compound & symmetry & case & method & remark & result \\
\hline
diamond cubic Si & Fd-3m & Pt on Si's site next to interstitial C, charge +1, Cs symmetry, local vibrational mode: the 2nd highest of 2 & RPBE at r2SCAN's lattice & - & harmonic wavenumber (64-site cell, one k-point) 677 cm-1 \\
OH-terminated α-cristobalite SiO$_2$(101) with 4.9 single Si-OH groups per nm² & - & band of the rock of CH3 bonded to N (mixed with the antisymmetric deformation of CH3 bonded to N; N-C stretch of CH3 bonded to N; the highest in wavenumber of 3 such; one mode per cell) at the reacting site after the step O-Hf(C5H5)(NMe2)2* → O-HfH(C5H5)(NMe2)* + MeN=CH2 (earlier: HfCp(NMe2)3 binds at O-H and loses NMe2 as HNMe2), A$_{cell}$ = 1.6 nm² & rev-vdW-DF2 & such values missed their lab check in r2SCAN+rVV10; the product may have lower forms & harmonic wavenumber 1247 cm-1 \\